Simulation summary

| formula | system | method | remark | result |
|---|---|---|---|---|
| the gas-phase reaction Sn(dmap)2 + H2O → Sn(OH)(dmap) + Hdmap | dmap: 1-dimethylamino-2-propoxo | CCSD(T)//PBE0-D3(BJ) | not checked against measurements | heat of reaction at 298 K (ΔH, negative if exothermic) 49.6 kJ mol⁻¹ |
| the gas-phase reaction W(NEt2)5 → WH(NEt2)4 + EtN=CHMe | - | ωB97M(2)//PBE0-D3(BJ) | not checked against measurements | heat of reaction at 298 K (ΔH, negative if exothermic) 90.0 kJ mol⁻¹ |
| gas-phase oxidative addition Rh(MeCp) + HCl → RhH(MeCp)Cl | - | PW6B95-D3(BJ)//ωB97X-D3(BJ) | the same calculation in ωB97M-V missed its lab check on transition metals' reaction enthalpies | heat of reaction ΔH at 298 K -192.3 kJ mol⁻¹ |
| gas-phase reaction SbEt3 + HF → SbEt2F + C2H6 | - | ωB97M-V//PBE0-D3(BJ) | not checked against measurements | heat of reaction at 298 K (ΔH, negative if exothermic) -83.1 kJ mol⁻¹; ΔG_rxn at 298 K and 1 bar -89 kJ mol⁻¹; ΔG_rxn at 500 K and 1 bar -94 kJ mol⁻¹; ΔG_rxn at 700 K and 1 bar -98 kJ mol⁻¹ |
| the gas-phase oxidative addition Ru(CO)4 + Si2H6 → Ru(SiH3)2(CO)4 | - | CCSD(T)//ωB97X-D3(BJ) | the same calculation in ωB97M-V missed its lab check on transition metals' reaction enthalpies | heat of reaction ΔH at 298 K -186.7 kJ mol⁻¹ |
| gas-phase reaction Ru(Me-amd)2 + H2O → Ru(OH)(Me-amd) + HMe-amd | Me-amd: N,N'-dimethylacetamidinato | ωB97M-V//PBE0-D3(BJ) | not checked against measurements | heat of reaction at 298 K (ΔH, negative if exothermic) 124.6 kJ mol⁻¹; ΔG_rxn at 298 K and 1 bar 111 kJ mol⁻¹; ΔG_rxn at 500 K and 1 bar 100 kJ mol⁻¹; ΔG_rxn at 700 K and 1 bar 87 kJ mol⁻¹ |
| gas-phase reaction Mg(NEt2)2 → MgH(NEt2) + EtN=CHMe | - | PBE0-D3(BJ) | not checked against measurements | heat of reaction at 298 K (ΔH, negative if exothermic) 138.6 kJ mol⁻¹; entropy of reaction at 298 K and 1 bar 180 J/(mol K) |
| gas-phase reaction SbMe3 + NH3 → SbMe2(NH2) + CH4 | - | PBE0-D3(BJ) | not checked against measurements | heat of reaction at 298 K (ΔH, negative if exothermic) -13.8 kJ mol⁻¹; entropy of reaction at 298 K and 1 bar 5 J/(mol K) |
| the gas-phase reaction Al(dmap)(CH3)2 → Al(dmap) + C2H6 | dmap: 1-dimethylamino-2-propoxide | ωB97M-V//PBE0-D3(BJ) | not checked against measurements | ΔH_rxn at 298 K 167.6 kJ mol⁻¹ |
| gas-phase reaction Ge(iPr)4 → GeH(iPr)3 + propene | - | PBE0-D3(BJ) | not checked against measurements | heat of reaction at 298 K (ΔH, negative if exothermic) 104.4 kJ mol⁻¹; entropy of reaction at 298 K and 1 bar 199 J/(mol K) |
| gas-phase abstraction Ni(tmeda)Cl2 + CH3 → Ni(tmeda)Cl + CH3Cl | tmeda: tetramethylethylenediamine | ωB97M-V//ωB97X-D3(BJ) | this method missed its lab check on transition metals' reaction enthalpies | heat of reaction ΔH at 298 K -3.6 kJ mol⁻¹; molar Gibbs energy change on reaction at 100 °C and a pressure of 1 bar -9.5 kJ mol⁻¹; molar Gibbs energy change on reaction at 200 °C and a pressure of 1 bar -10.4 kJ mol⁻¹; molar Gibbs energy change on reaction at 300 °C and a pressure of 1 bar -10.8 kJ mol⁻¹; molar Gibbs energy change on reaction at 400 °C and a pressure of 1 bar -11.0 kJ mol⁻¹ |
| exchange reaction HfF₄(g) + BH₃(g) → HfHF₃(g) + BH₂F(g) | - | ωB97M-V//ωB97X-D3(BJ) | not checked against measurements | heat of reaction ΔH at 298 K 62.4 kJ mol⁻¹; molar Gibbs energy change on reaction at 100 °C and a pressure of 1 bar 53.2 kJ mol⁻¹; molar Gibbs energy change on reaction at 200 °C and a pressure of 1 bar 50.9 kJ mol⁻¹; molar Gibbs energy change on reaction at 300 °C and a pressure of 1 bar 48.6 kJ mol⁻¹; molar Gibbs energy change on reaction at 400 °C and a pressure of 1 bar 46.4 kJ mol⁻¹ |
| gas-phase reaction AsH2(OMe) → AsH3 + HCHO | - | ωB97M-V//PBE0-D3(BJ) | not checked against measurements | heat of reaction at 298 K (ΔH, negative if exothermic) 64.0 kJ mol⁻¹; ΔG_rxn at 298 K and 1 bar 21 kJ mol⁻¹; ΔG_rxn at 500 K and 1 bar -9 kJ mol⁻¹; ΔG_rxn at 700 K and 1 bar -38 kJ mol⁻¹ |
| gas-phase reaction Zr(OiPr)4 → ZrH(OiPr)3 + Me2CO | - | PBE0-D3(BJ) | not checked against measurements | heat of reaction at 298 K (ΔH, negative if exothermic) 217.2 kJ mol⁻¹; entropy of reaction at 298 K and 1 bar 160 J/(mol K) |
| gas-phase reaction Al(OiPr)3 + H2S → Al(OiPr)2(SH) + iPrOH | - | r2SCAN-D4//PBE0-D3(BJ) | not checked against measurements | heat of reaction at 298 K (ΔH, negative if exothermic) 25.7 kJ mol⁻¹ |
| NiCl₂ + SiH₄ → Ni(SiH₃)Cl + HCl (silylation, gas phase) | - | PW6B95-D3(BJ)//ωB97X-D3(BJ) | not checked against measurements | heat of reaction ΔH at 298 K 122.3 kJ mol⁻¹ |